| Compound | Case | Functional | Remark | Result |
|---|---|---|---|---|
| a-Ta2O5 (4.7 OH/nm²) after the reaction O-H* + Mo(NtBu)2(NMe2)2 → O-Mo(NtBu)2(NMe2)* + HNMe2 | H2 adsorbed, 1.27 nm² periodic slab model | transition-state theory on r2SCAN+rVV10 | not checked against measurements; one patch of a glass that a learned potential made; the reference surface relaxed to a lower form; the slab has a lower form | log10 of the rate constant of molecular desorption in s⁻¹ (350 °C) 13.0; log10 of the rate constant of molecular desorption in s⁻¹ (450 °C) 12.9 |
| Si0.5Ge0.5(100)-(2×1), with one H on each dimer atom | reaction Ge-H* + MoF6 → Ge-F* + MoHF5, 1.22 nm² cell | optB88-vdW//r2SCAN+rVV10 | r2SCAN+rVV10 missed its lab check on barriers; a higher saddle may lie on the way; one random arrangement of the alloy; the path was followed in a higher electronic state | transition-state energy (relative to the separated reactants) 0.26 eV |